First-principles data

formula, case, theory, remark, "E_ads − E_ads(clean surface), positive if weaker [eV]"
TiI4 adsorbed on H-precovered (17.1 nm⁻²) Al-terminated Al3Ti(110), 1.4 nm² cell, r²SCAN+rVV10//rev-vdW-DF2, "the same calculation in rev-vdW-DF2 missed its lab check on clean surfaces; the surface itself rearranges; the layer rearranges into a higher form than its reference, and a lower one may exist; an adsorbed state may be short-lived; it may split as it lands; may include the slab's own magnetism; the search may have missed a lower arrangement of the layer", 1.26
SiCl4 adsorbed on Cl-precovered (4.4 nm⁻²) Si-terminated Mo3Si(110), 1.35 nm² cell, rev-vdW-DF2, this method missed its lab check on clean surfaces; it binds differently on the clean surface, -0.08
SiCl4* on Si-terminated CoSi2(111) at a preadsorbed Cp coverage of 3.4 nm⁻², 1.49 nm² cell, RPBE//rev-vdW-DF2, the same calculation in rev-vdW-DF2 missed its lab check on clean surfaces; the search may have missed a lower arrangement of the layer; the clean surface's cell may differ in width, 0.06
H2O adsorbed on Rh(111) precovered with 2.5 Me-amd per nm², "1.57 nm² cell, Me-amd: N,N'-dimethylacetamidinate", rev-vdW-DF2, this method missed its lab check on clean surfaces; the clean surface's cell may differ in width; it binds differently on the clean surface, -0.07
Cu(P(CH3)3)Cp adsorbed on Al-terminated θ-CuAl2(001) precovered with 6.0 C2H5 per nm², 1.83 nm² cell, rev-vdW-DF2, this method missed its lab check on clean surfaces; the search may have missed a lower arrangement of the layer; it binds differently on the clean surface, 1.19
Pt(CH2CHCH2)2 adsorbed on Si-terminated PtSi(011) (axes b < a < c) precovered with 3.8 N(CH3)2 per nm², 1.58 nm² cell, rev-vdW-DF2, this method missed its lab check on clean surfaces; it binds differently on the clean surface, 2.05
Ni(dmap)2 adsorbed on Ni/Si-terminated NiSi(111) precovered with 3.9 CH3 per nm², "1.54 nm² cell, dmap: 1-dimethylamino-2-propoxide", RPBE//rev-vdW-DF2, the same calculation in rev-vdW-DF2 missed its lab check on clean surfaces; a bond is so stretched that an adsorbate may be little more than its pieces; an adsorbed state may be short-lived, 2.68
"oxygen adatom on the (110) face of molybdenum with a pre-existing adlayer of 1.7 2,4-pentanedionate ligands per nm²", "1.75 nm² cell, acac: acetylacetonate", optB88-vdW//rev-vdW-DF2, the same calculation in rev-vdW-DF2 missed its lab check on clean surfaces; the search may have missed a lower arrangement of the layer; the clean surface's cell may differ in width, -0.06
"O adatom on Ru(10-15) with 1.2 1,3-cyclohexadiene molecules per nm² preadsorbed", "1.69 nm² cell, chd: 1,3-cyclohexadiene", r²SCAN+rVV10//rev-vdW-DF2, the same calculation in rev-vdW-DF2 missed its lab check on clean surfaces; the clean surface's cell may differ in width, -0.05
SiH4 adsorbed on Ru/Si-terminated CsCl-type RuSi(110) precovered with 6.2 CO per nm², 0.97 nm² cell, r²SCAN+rVV10//rev-vdW-DF2, the same calculation in rev-vdW-DF2 missed its lab check on clean surfaces; it may split as it lands; an adsorbed state may be short-lived, 0.59
N2O adsorbed on the (111) face of iridium with an existing adlayer of 1.9 EtCp/nm², 1.61 nm² cell, optB88-vdW//rev-vdW-DF2, the same calculation in rev-vdW-DF2 missed its lab check on clean surfaces; the clean surface's cell may differ in width, -0.31
atomic Si adsorbed on Ni-terminated δ-Ni2Si(100) (axes b < a < c) precovered with 2.9 PF3 per nm², 1.05 nm² cell, r²SCAN+rVV10//rev-vdW-DF2, the same calculation in rev-vdW-DF2 missed its lab check on clean surfaces; the surface itself rearranges, 0.04
"SiCl4* on Co/Si-terminated CoSi(100) bearing 0.6 pre-adsorbed 1,4-diisopropyl-1,4-diazabutadiene (iPr-dad) molecules per nm²", "1.56 nm² cell, iPr-dad: 1,4-diisopropyl-1,4-diazabutadiene", RPBE//rev-vdW-DF2, the same calculation in rev-vdW-DF2 missed its lab check on clean surfaces; the clean surface's cell may differ in width, 0.20
IrCl(CO)3 adsorbed on Si-terminated IrSi(011) (axes b < a < c) precovered with 7.6 CH3 per nm², 1.57 nm² cell, optB88-vdW//rev-vdW-DF2, the same calculation in rev-vdW-DF2 missed its lab check on clean surfaces; an adsorbed state may be short-lived; it may split as it lands; it binds differently on the clean surface, 2.21
Al(C2H5)3 adsorbed on Al-terminated RuAl(100) precovered with 2.5 Me-amd per nm², "1.61 nm² cell, Me-amd: N,N'-dimethylacetamidinate", rev-vdW-DF2, this method missed its lab check on clean surfaces; the clean surface's cell may differ in width, 0.71
TaCl5 adsorbed on Cl-precovered (7.2 nm⁻²) Al-terminated Al3Ta(110), 1.4 nm² cell, optB88-vdW//rev-vdW-DF2, the same calculation in rev-vdW-DF2 missed its lab check on clean surfaces; the surface itself rearranges; the layer rearranges into a lower form than its reference; may include a further rebuilding of the surface; it binds differently on the clean surface, 1.47
AlH(CH3)2 adsorbed on Al/Ni-terminated NiAl(110) precovered with 3.7 (Cp) per nm², 1.64 nm² cell, RPBE//rev-vdW-DF2, "the same calculation in rev-vdW-DF2 missed its lab check on clean surfaces; the layer rearranges into a higher form than its reference, and a lower one may exist; the clean surface's cell may differ in width", 0.80
SiH2Cl adsorbate on a C54-type TiSi2(111) slab with Si termination and 1.7 preadsorbed C6H6 per nm², 1.82 nm² cell, optB88-vdW//rev-vdW-DF2, the same calculation in rev-vdW-DF2 missed its lab check on clean surfaces; the clean surface's cell may differ in width, -0.23
adsorbed SiH3CH3 on the Si-terminated tetragonal-phase MoSi2(112) slab with a preadsorbed C6H6 coverage of 1.8 nm⁻², 1.65 nm² cell, rev-vdW-DF2, this method missed its lab check on clean surfaces; the clean surface's cell may differ in width, -0.11